Simulation summary

r²SCAN+rVV10 gives P42/nmc tetragonal ZrO2 containing 12.5% cerium on the metal sites (epitaxially strained to the (001) plane of the polar phase at +2% biaxial strain, in its own lowest-energy orientation, single Zr28Ce4O64 SQS) (remark: the tetragonal cell is distorted, and is tetragonal only on average) an average Z*_Born(Ce) of 5.49 e, an average Z*_Born(Zr) of 5.28 e and an average Z*_Born(O) of -2.65 e.
r²SCAN+rVV10 gives polar orthorhombic (Pca21) Hf0.5Zr0.5O2 with Ce on 6.25% of the cation sites ((001) film at -2% biaxial strain, one quasi-random Hf15Zr15Ce2O64 cell) an average Z*_Born(Ce) of 5.53 e, an average Z*_Born(Hf) of 5.28 e, an average Z*_Born(Zr) of 5.37 e and an average Z*_Born(O) of -2.67 e.